Relaxed structures from a DFT study of the reaction Cu(hfac)2* → Cu(CF3C(O)CC(CF3)O)(hfac)* + H* on Al-terminated θ-CuAl2(001) precovered with 1.6 CH3CH(CH2)CH3 per nm²

They can include metastable forms and reference structures, such as a clean host or a free molecule. Learned potentials proposed many of the starting structures, and made any amorphous part.

A slab (Al80C12Cu30H27), relaxed in rev-vdW-DF2 with the first 60 atoms held:
149
Lattice="13.5152 0 0 0 13.5152 0 0 0 25" pbc="T T F"
Al 2.275 0.068 6
Al 5.474 0.428 6
Al 13.447 2.275 6
Al 3.131 2.635 6
Al 7.681 2.771 6
Al 10.88 3.131 6
Al 5.338 4.978 6
Al 8.537 5.338 6
Al 13.087 5.474 6
Al 2.771 5.834 6
Al 10.744 7.681 6
Al 0.428 8.041 6
Al 4.978 8.177 6
Al 8.177 8.537 6
Al 2.635 10.384 6
Al 5.834 10.744 6
Al 10.384 10.88 6
Al 0.068 11.24 6
Al 8.041 13.087 6
Al 11.24 13.447 6
Cu 0 0 7.218
Cu 9.461 1.352 7.218
Cu 5.406 2.703 7.218
Cu 1.352 4.055 7.218
Cu 10.812 5.406 7.218
Cu 6.758 6.758 7.218
Cu 2.703 8.109 7.218
Cu 12.164 9.461 7.218
Cu 8.109 10.812 7.218
Cu 4.055 12.164 7.218
Al 3.987 0.924 8.435
Al 7.186 1.284 8.435
Al 11.736 1.419 8.435
Al 1.419 1.779 8.435
Al 9.393 3.627 8.435
Al 12.591 3.987 8.435
Al 3.627 4.122 8.435
Al 6.826 4.482 8.435
Al 1.284 6.33 8.435
Al 4.482 6.69 8.435
Al 9.033 6.826 8.435
Al 12.232 7.186 8.435
Al 6.69 9.033 8.435
Al 9.889 9.393 8.435
Al 0.924 9.529 8.435
Al 4.122 9.889 8.435
Al 12.096 11.736 8.435
Al 1.779 12.096 8.435
Al 6.33 12.232 8.435
Al 9.529 12.591 8.435
Cu 0 0 9.653
Cu 9.461 1.352 9.653
Cu 5.406 2.703 9.653
Cu 1.352 4.055 9.653
Cu 10.812 5.406 9.653
Cu 6.758 6.758 9.653
Cu 2.703 8.109 9.653
Cu 12.164 9.461 9.653
Cu 8.109 10.812 9.653
Cu 4.055 12.164 9.653
Al 5.497 0.393 10.781
Al 13.434 2.282 10.812
Al 3.108 2.564 10.779
Al 7.687 2.761 10.843
Al 10.901 3.128 10.805
Al 5.277 4.999 10.775
Al 8.534 5.311 10.803
Al 13.113 5.507 10.777
Al 10.764 7.684 10.84
Al 0.439 8.036 10.821
Al 4.987 8.248 10.773
Al 8.213 8.538 10.802
Al 2.614 10.402 10.773
Al 10.388 10.901 10.808
Al 0.094 11.246 10.798
Al 8.021 13.078 10.788
Al 11.24 13.434 10.828
Al 2.72 5.853 10.887
Al 5.837 10.801 10.893
Al 2.257 13.512 10.909
Cu 9.453 1.347 12.133
Cu 5.432 2.688 12.11
Cu 1.359 4.081 12.133
Cu 10.82 5.423 12.117
Cu 6.773 6.759 12.104
Cu 2.665 8.081 12.128
Cu 12.193 9.45 12.132
Cu 8.074 10.821 12.147
Cu 4.041 12.154 12.153
Cu 0.014 13.504 12.157
Al 7.107 1.014 12.992
Al 3.675 4.141 13.04
Al 4.499 6.661 13.034
Al 12.482 7.1 13.01
Al 6.578 9.026 13.037
Al 1.018 9.757 12.987
Al 3.986 0.941 13.053
Al 11.75 1.497 13.077
Al 1.492 1.792 13.054
Al 9.363 3.651 13.081
Al 12.592 3.992 13.073
Al 6.861 4.476 13.066
Al 9.061 6.898 13.068
Al 9.901 9.383 13.082
Al 4.065 9.865 13.084
Al 12.05 11.739 13.082
Al 9.543 12.573 13.093
Al 1.506 6.233 13.539
Al 6.204 11.962 13.525
Al 1.853 12.318 13.548
H 0.555 3.857 15.512
C 1.939 6.268 15.516
H 8.188 10.115 15.469
C 6.107 11.929 15.538
C 2.047 12.571 15.546
H 3.008 4.386 15.587
H 2.764 6.998 15.621
H 0.08 10.605 15.602
H 8.159 12.631 15.651
H 3.013 13.088 15.697
H 2.589 10.493 15.848
H 5.494 12.821 15.771
H 5.535 11.058 15.907
H 1.268 13.271 15.904
H 1.066 6.73 16.018
C 2.302 4.961 16.233
C 7.458 12.017 16.265
C 8.087 10.634 16.437
C 2.015 11.282 16.385
C 1.073 4.08 16.461
C 0.585 10.771 16.571
H 1.343 3.119 16.927
H 9.088 10.696 16.893
H 0.352 4.59 17.122
H 0.564 9.819 17.125
H 7.455 10.005 17.086
H 13.502 11.508 17.132
H 3.952 5.803 17.389
H 6.929 0.226 17.499
C 3.031 5.224 17.555
H 3.732 11.807 17.631
C 7.327 12.722 17.621
C 2.688 11.482 17.748
H 3.304 4.283 18.06
H 8.3 12.793 18.133
H 2.389 5.803 18.238
H 2.682 10.552 18.339
H 6.637 12.166 18.276
H 2.157 12.256 18.327
